First-principles data

SiO2(101) (α-cristobalite, single SiOH: 4.9 nm⁻²), O atom (in C6H20HfN3O3Zr; bonded to H and Zr; accepting an H bond from O) of the adsorbed product of the step Zr-O-H* + Hf(NMe2)4 → Zr-O-Hf(NMe2)3* + HNMe2 (earlier: ZrCl4 binds at O-H and loses Cl as HCl, then H2O replaces the grafted group's Cl with OH, releasing HCl (three times)), surface coverage 0.61 nm⁻²; r2SCAN+rVV10 (remark: the product may have lower forms); bond length O-H: 0.96 Å; bond length O-Zr: 2.00 Å; hydrogen-bond length from H to its acceptor (accepted from O): 1.78 Å; height above the adsorbate-free surface's top heavy atom: 1.7 Å
fragmentation of surface-bound Mo(NH3)(CO)3 into surface-bound Mo(CO)3 and NH3 on the (001) face of beta-Mo2N terminated by molybdenum and nitrogen; r2SCAN+rVV10//rev-vdW-DF2 (remark: this method puts whole depositions too far uphill; the program warned about an electronic state); reaction energy (each species adsorbed separately): 0.21 eV
amorphous gallium zinc oxide (Ga:Zn = 1:1 in atomic ratio) with interstitial hydrogen, 162-atom cell, configuration 2; r2SCAN (remark: a learned potential made the glass; the activation energy is too high, to judge by measurements); long-range migration barrier from the deepest site (charge +1): 1.25 eV
ZrO2:(Lu,Nb) in the polar Pca2₁ phase, on 6.25% and 6.25% of cation sites respectively, unstressed, one Zr28Lu2Nb2O64 SQS, uniform polarization inversion, polar → tetragonal → reversed polar; PBEsol (remark: the same calculation in r2SCAN+rVV10 missed its lab check; real films switch at far lower fields); intrinsic coercive field from the path's steepest slope (forward): 10.1 MV/cm; intrinsic coercive field from the path's steepest slope (backward): 9.8 MV/cm